At the harmonic transition-state theory on r²SCAN+rVV10//rev-vdW-DF2 level, CoCl2* → CoCl* + Cl* on Al/Co-terminated CoAl(110) with 5.5 preadsorbed C2H5 per nm² (0.91 nm² of surface per periodic cell) (remark: the same calculation in rev-vdW-DF2 missed its lab check on clean surfaces' barriers; the energy of spin polarization is rev-vdW-DF2's; the layer rearranges into a higher form than its reference, and a lower one may exist; the saddle has no imaginary mode on a rigid slab; the search may have missed a lower arrangement of the layer; the slab's lower magnetic state isn't used; may be off by tenths of an eV, from the treatment of spin) shows a log10 of the rate constant of the forward reaction in s⁻¹ at 200 °C of 11.6, a log10 of the rate constant of the forward reaction in s⁻¹ at 300 °C of 11.8 and a log10 of the rate constant of the forward reaction in s⁻¹ at 400 °C of 11.9.

At the r²SCAN with half a core hole level, an O atom (neighbours Zn at 1.95 Å (which has 4 O), Zn at 1.96 Å (4 O), In at 2.10 Å (3 O), In at 2.51 Å (5 O); 2.86 Å from the defect) at an O vacancy (charge 0; the missing O was bonded to 1 In and 2 Zn; nearest metals In at 1.2 Å, Zn at 1.8 Å, Zn at 1.8 Å, In at 3.4 Å and Zn at 3.5 Å) in amorphous ternary oxide containing indium and zinc in a mole ratio of 1 to 1 (broadening of 1 eV, energy axis shifted so the ZnO peak matches experiment) (remark: not checked against measurements; a learned potential made the glass) shows a maximum cross-section σ_max of the 1st of 5 O K-edge absorption peaks of 0.93 Mb, a maximum cross-section σ_max of O K-edge absorption peak 2 of 5 of 0.92 Mb, a peak absorption cross section σ_peak at the oxygen K edge (3rd peak out of 5) of 0.97 Mb, an O K-edge NEXAFS peak height (absolute cross section, 4th of 5 peaks) of 0.52 Mb and an O K-edge NEXAFS peak height (absolute cross section, 5th of 5 peaks) of 0.49 Mb.

At the r²SCAN+rVV10 level, the reaction P(SiH3)3(g) → P(SiH3)2* + SiH3* (dissociative adsorption) at the two atoms of one dimer (bare Si and bare Si) on otherwise Cl-passivated Si(001)-(2 × 1) surface (calculated in a cell of 2.36 square nanometers) (remark: so low a frequency is only rough) shows a lower bound on the imaginary frequency of the transition state of 173 cm-1.

At the PBEsol ΔSCF on r²SCAN+rVV10 geometries level, a surface Si atom (bonded to H and 3 N; 0.2 Å below the adsorbate-free surface's top heavy atom; Si-N 1.74 to 1.77 Å; one of 2 alike) beside reacted trisilylamine (split into H6NSi3 (on N and Si) and 3 × H (on Si)) on bare β-Si3N4 (0001) surface (0.67 nm⁻² coverage) (remark: its lab check passed, but had no case like this; the surface is metastable, as it has a lower form; other products may be lower) shows an EB(Si 2p3/2) (adsorbate-free surface E_vac = 0, calibrated to one experimental line) of 106.87 eV and a Si 2p3/2 CLS relative to the substrate component of 0.15 eV.

According to r²SCAN on HSE06 geometries, a pair made of As at the Si position and F at the C position in 4H-silicon carbide (4H polytype, charge +1, spin 1/2, on the hexagonal site of Si and the quasi-cubic site of C, about C1 symmetry, nucleus: Si with 3 C at 1.86 to 1.88 Å, with the most spin) (remark: the isotropic part lacks core polarization) has a ²⁹Si isotropic hyperfine coupling constant of -452 MHz and a ²⁹Si anisotropic hyperfine parameter b (with A∥ = a + 2b) of -60.6 MHz.

According to rev-vdW-DF2 on r²SCAN+rVV10 geometries, one H2 molecule in a-WO3 (at the bottleneck in one periodic cell, closest contact 3.09 Å between H of the gas and O of the glass, opening centred 3.45 Å from the nearest atom of the undisturbed structure) (remark: not checked against measurements; a learned potential made the glass; its cells are open ones, with large voids; the top is approximate, as no saddle converged) has a permeation activation energy EP (maximum along the most favorable pathway through the glass, measured from the free gas) of -0.05 eV and an overall diffusion barrier along the optimal minimum-energy path (MEP) through the glass, referenced to the lowest-energy site of 0.09 eV.

At the DD-PBE0 on HSE06 geometries level, a pair made of F at the O position and In at the Sn position in tetragonal rutile tin dioxide (charge +1, spin 1/2, about Cs symmetry, nucleus: Sn with 6 O at 2.00 to 2.17 Å, 2.17 Å from the atom with the most spin) (remark: the isotropic part lacks core polarization) shows an a_iso(¹¹⁹Sn) of 109 MHz and an A_dip(¹¹⁹Sn) (A∥ = A_iso + 2A_dip) of 4.45 MHz.

At the RPBE//rev-vdW-DF2 level, the reaction Ir(cod)(Cp)* → Ir(cyclo[CCHCHCHCH])(cod)* + H* on Ir(211) precovered with 5.5 H per nm² (1.82 nm² cell, cod: 1,5-cyclooctadiene) (remark: the barrier may be far too high, as the path may not begin at the reactant's lowest pose) shows an Ea,app (from the gas-phase reactant) of 1.12 eV.

At the r²SCAN+rVV10 level, a single Ru adatom at a type-A step edge (square microfacet) of Ru(0001) with every third edge atom replaced by Ta (remark: this method missed its lab check on barriers; the slab's magnetism may be an artefact; the added element's arrangement is assumed) shows a migration barrier on the upper terrace, by hopping of 0.487 eV, a step-down diffusion barrier via the hopping mechanism, relative to the upper-edge site of 1.029 eV and an Ehrlich–Schwöbel barrier via hopping (saddle-point energy at the step minus that on the terrace) of 0.436 eV.

According to ωB97M-V/C-PCM//B3LYP-D4, wet-etch acid hydrolysis of the Si-O bond of Si(CH2CH2CF3)(OH)2-OSiH3 by H3O⁺ in water (cluster model of a low-κ film or silane monolayer) (associative attack at 1 molar etchant, with 3 more water molecules included explicitly) (remark: this method missed its lab check; probably too high, as the hydronium must stay beside the bond) has an overall free-energy barrier ΔG‡ (25 °C, largest climb from the reactants or any earlier minimum) of 102.5 kJ/mol and a log10 of the per-bond transition state theory rate in s⁻¹ at 25 °C in 1 M etchant of -5.2.

At the r²SCAN+rVV10//rev-vdW-DF2 level, N2O* → NO* + N* on Rh(111) with 1.3 hfac ligands per nm² preadsorbed (1.57 nm² cell, hfac: hexafluoroacetylacetonate) (remark: the same calculation in rev-vdW-DF2 missed its lab check on clean surfaces' barriers; the slab's lower magnetic state isn't used; the clean surface's cell may differ in width) shows a transition-state destabilization relative to the clean surface, both energies referenced to the gas (positive = less stable) of 0.12 eV.

According to RPBE//r²SCAN+rVV10, the removal of one surface atom as H2O(g) on amorphous Si2N2O with 1.7 NH2, 3.4 OH and 3.4 NH per nm², after adsorbing 6.8 HCl per nm² (1.18 nm² cell) (remark: not checked against measurements; a rebuilt layer, which a real surface needn't reach; an upper bound; one patch of a glass that a learned potential made; the starting surface has a lower form) has an energy of removal at the most favourable site found, using surface ligands where any are needed of 1.40 eV.

At the ωB97M-V//r²SCAN+rVV10 level, the etch step *Ga + *AsH + HF(g) + NH3(g) → *Ga-F + *AsH-H + NH3(g) (HF splitting its H-F bond over Ga and AsH, with NH3 as the proton's relay) on GaAs(110) with one OH on each top Ga and one H on each top As (simulation cell with a 1.35 nm² cross-section parallel to the surface) (remark: not checked against measurements; other bonds change too; the surface is metastable, as it has a lower form) shows a backward barrier from the adsorbed product state of 0.39 eV.

At the r2SCAN level, an O atom (bonded to 1 In and 2 Ga; 2.32 Å from the defect) at interstitial H (charge -1; as a hydroxyl; nearest metals Ga at 2.5 Å, Ga at 2.6 Å, In at 2.9 Å, In at 3.1 Å and Ga at 3.3 Å) in amorphous In-Ga oxide (In:Ga = 1:2) (remark: such values missed their lab check; a learned potential made the glass; it may ionize in a larger cell; metals trap two of the electrons, and in HSE06 such forms are almost never as stable as charge +1) shows a C_Q (e²qQ/h) of ¹⁷O of 6.40 MHz and an electric field gradient asymmetry parameter of 0.40.

According to r2SCAN, hydrogen interstitial defect in a-In-Ga-O, In/Ga = 1/1 (number of atoms: 180, sample index: 4, Fermi level: CBM, reference: ½H2) (remark: a learned potential made the glass; the activation energy is too high, to judge by measurements) has a sum of the lowest formation energy and the long-range migration barrier, charge +1 of 0.01 eV.

According to HSE06, Co at the Ti position in anatase titanium dioxide [No. 141] (total spin moment of 4 μB in the -1 charge state and 3 μB in the -2 charge state) (remark: the host also self-traps holes; such energies were too low in their lab check) has a vertical emission energy for radiative hole capture at charge state -2 of 1.44 eV and a vertical photoionisation energy for hole release from charge state -1 of 3.18 eV.

At the PBEsol ΔSCF on HSE06 geometries level, a Si atom (bonded to 3 C at 2.13 to 2.18 Å and 3 Si at 2.49 to 2.56 Å; 1.2 Å from the defect's centre; 3.4 Å into the 4H-SiC from the interface at the Si face (0001) of 4H-SiC) at a C vacancy (charge -2; 3.8 Å into the 4H-SiC from the interface at the Si face (0001) of 4H-SiC) in a stack of SiO2 on the {0001} faces of 4H-SiC (remark: atoms' shifts narrowly missed their lab check; one small model of the interface; the frozen core made Si's shifts 12% too large in test molecules) shows a defect-induced shift in the Si 2p binding energy of the same atom of -1.28 eV, a Si 2p initial-state shift referenced to the same atom without the defect of -0.77 eV and a final-state contribution to the Si 2p core-level shift relative to the same atom without the defect of -0.51 eV.

At the level of a mean-field microkinetic model on optB88-vdW//rev-vdW-DF2 (worse than guessing on published processes), thermal, non-plasma ALD of copper films on Cu(111) from Cu(dmap)2 and N2O in sequence (doses: 10 Pa for 2 s then 100 Pa for 10 s, with 5 s purges, dmap: 1-dimethylamino-2-propoxide) (remark: this model missed its lab check; deposition by the precursor itself is probably false at low temperatures; the precursor already loosens a ligand as it lands; the model has no sink for the precursor's carbon, so any that stays limits growth; saturation is unsure, as dense layers rebuild the surface; unlimited, CVD-like growth from an endless supply of gas) shows a net areal density of Cu atoms added per cycle at 200 °C of 8200 atoms/nm² and a net areal density of Cu atoms added per cycle at 300 °C of 120000 atoms/nm².

According to LDA on PBEsol geometries, antisite disorder in Hf2Si [I4/mcm] (long-range order parameter 0.74, where 1 is ordered and 0 random) has an electronic density of states at the Fermi energy, N(EF) of 0.63 states/(eV atom) and an energy per atom relative to the perfect crystal of 0.278 eV per atom.

According to r²SCAN ΔSCF, an In atom (with a share of the trapped electrons; neighbours O at 2.14, 2.15 and 2.22 Å; nearest metal Zn at 2.69 Å; 3.23 Å from the defect) at an O vacancy holding one H (charge -1; as H on metal; the missing O was bonded to 2 In and 2 Zn; nearest metals Zn at 2.1 Å, Zn at 2.2 Å, In at 2.5 Å, In at 2.5 Å and In at 3.2 Å) in amorphous In-Zn oxide (In:Zn = 2:1) (remark: not checked against measurements; a learned potential made the glass; the structure isn't a minimum in HSE06; it may ionize in a larger cell; metals trap two of the electrons, and in HSE06 such forms are almost never as stable as charge +1; includes a lasting rearrangement of the glass; without the cell's charged background, about 0.2 eV higher per unit of positive charge) has an indium 3d core-level binding energy minus its mean value in the film without defects of -0.17 eV.

At the ωB97M-V//ωB97X-D3(BJ) level, the gas-phase protolysis Pt(CH3)2(cod) + H2O2 → Pt(CH3)(OOH)(cod) + CH4 (cod: 1,5-cyclooctadiene) shows a quantum tunnelling correction factor at 100 °C from the Eckart model for the highest transition state of 3.6, a quantum tunnelling correction factor at 200 °C from the Eckart model for the highest transition state of 2.1, a quantum tunnelling correction factor at 300 °C from the Eckart model for the highest transition state of 1.6 and a quantum tunnelling correction factor at 400 °C from the Eckart model for the highest transition state of 1.4.

According to HSE06, H interstitial within a freestanding 1T-HfSe2 monolayer has a preferred charge state when the Fermi level lies at the middle of the band gap of -1 e, a most positive stable charge state of 0.00 e and a minimum stable defect charge q_min of -1 e.

According to r2SCAN, Re-for-Ir substitution in amorphous Ir45Ta55 (mean value over the sites sampled) (remark: this method missed its lab check; a learned potential made the glass; only 2 sites gave a value; sites were chosen for an easy hop of the host's atom) has a vacancy-hop activation energy relative to Ir self-diffusion (migration barrier difference minus binding energy) of 0.00 eV.

According to LAK on r²SCAN geometries, an O atom (bonded to 4 In at 2.08 to 2.28 Å) in a-In–Ga–Zn–O with cation ratio In:Ga:Zn = 10:1:1 (melt-quench model no. 7, without defects) (remark: such values missed their lab check; a learned potential made the glass) has a C_Q (e²qQ/h) of ¹⁷O of -1.27 MHz.